| Formula | System | Theory | Shortest bond length from Cu to the ligand's phosphoryl O [Å] | Longest bond length from Cu to the ligand's phosphoryl O [Å] | Distance between copper and the coordinated water oxygen [angstrom] |
|---|---|---|---|---|---|
| aqueous [Cu(C2H6O7P2)(H2O)]⁻ | distorted T-shaped, singlet, ligand bound by 2 phosphoryl O, protonated at alcohol O and phosphoryl O ×2; ligand, in any protonation state: 1-hydroxyethane-1,1-diphosphonate | B3LYP-D4/C-PCM with no outer waters | 1.923 | 2.261 | 1.979 |